DFT results

compound  system  theory  remark  initial-state Ga 1s binding-energy shift (relative to its element's mean in the defect-free film) [eV]  initial-state Ga 1s binding-energy shift (relative to the same atom without the defect) [eV]
amorphous gallium-zinc oxide (1:5 Ga:Zn)  Ga atom (with a share of the trapped electrons; neighbours O at 1.89, 1.90 and 1.90 Å; nearest metal Zn at 2.42 Å; 1.62 Å from the defect) at an O vacancy (charge 0; the missing O was bonded to 1 Ga and 3 Zn; nearest metals Zn at 1.6 Å, Ga at 1.6 Å, Zn at 2.4 Å, Zn at 2.4 Å and Ga at 3.2 Å)  r²SCAN  not checked against measurements; a learned potential made the glass; with the core hole its sign may differ  0.12  -0.11
amorphous In-Ga oxide (In:Ga = 1:5)  Ga atom (bonded to 6 O; 3.16 Å from the defect) at interstitial H (charge -1; as H on metal; nearest metals Ga at 1.5 Å, In at 2.2 Å, Ga at 2.7 Å, Ga at 3.1 Å and Ga at 3.2 Å)  r²SCAN  not checked against measurements; a learned potential made the glass; usually not the lowest form at this charge; without the cell's charged background, about 0.2 eV higher per unit of positive charge; with the core hole its sign may differ  -0.26  0.01